First-principles data

Formula & Symmetry & System & Theory & Density of states within about 0.4 eV of the Fermi energy [states/eV per atom] & Energy relative to the Cmcm ordering [meV per atom] \\
\hline
Zr3GeP & Cm & Cm site ordering, fraction of unlike pairs = 50% & DFT (r2SCAN) & 0.576 & 109.3 \\